Computed values

Compound & Case & Method & Remark & Result \\
\hline
clean W(110) surface & Ni atom (in C3NiO3; bonded to 3 C, and to 3 W of the surface) of the adsorbed product of the step Ni(CO)4 → Ni(CO)3* + CO*, adsorbate coverage of 0.88 per nm² & RPBE ΔSCF on r2SCAN+rVV10 geometries & its lab check passed, but had no case like this; its calibration, in a metal, may not carry over; the product may have lower forms; less sure for a transition metal in a compound & Ni 2p3/2 BE (vs. E$_F$, one-point calibration to experiment) 853.48 eV \\
bare NiAl(110) & surface Ni atom (bonded to 6 Al and 4 Ni, and to Mg of the adsorbate; 0.1 Å below the adsorbate-free surface's top heavy atom; one of 2 alike) beside adsorbed MgCp2 (with a ligand detached from its metal), coverage 1.08 per nm² & RPBE ΔSCF on r2SCAN+rVV10 geometries & its lab check passed, but had no case like this; partly dissociated, with a bond stretched by over 18% & Ni 2p3/2 BE (vs. E$_F$, one-point calibration to experiment) 852.68 eV; Ni 2p3/2 binding energy shift relative to the substrate peak -0.19 eV \\
bare NiSi(010), in the setting Pnma, whose b is the shortest axis & surface Ni atom (bonded to 4 Si, and to Cl of the adsorbate; 0.2 Å above the adsorbate-free surface's top heavy atom) beside intact adsorbed AlMeCl2, coverage 0.89 per nm² & PBEsol ΔSCF on r2SCAN+rVV10 geometries & its lab check passed, but had no case like this; the thin slab distorts; the surface is metastable, as it has a lower form; its calibration, in a metal, may not carry over; at best metastable, as a reacted form is lower & Ni 2p3/2 BE (vs. E$_F$, one-point calibration to experiment) 852.85 eV \\
hydroxylated α-cristobalite SiO$_2$(101) (single silanols, 4.9 OH/nm²) & Ni atom (in CHNiO2; bonded to 2 O and C, and to 2 O of the surface) of the adsorbed product of the step O-Ni(C5H5)* + HCOOH → O-Ni(O2CH)* + CpH (earlier: NiCp2 binds at O-H and loses Cp as CpH), adsorbate coverage of 0.61 per nm² & r2SCAN ΔSCF on r2SCAN+rVV10 geometries & its lab check passed, but had no case like this; its calibration, in a metal, may not carry over; the product may have lower forms; less sure, as electrons probably drifted into a level that the hole pulls down; about the mean of a spin-split line; functionals disagree widely; less sure for a transition metal in a compound & E$_B$(Ni 2p3/2) (adsorbate-free surface E$_{vac}$ = 0, calibrated to one experimental line) 861.50 eV \\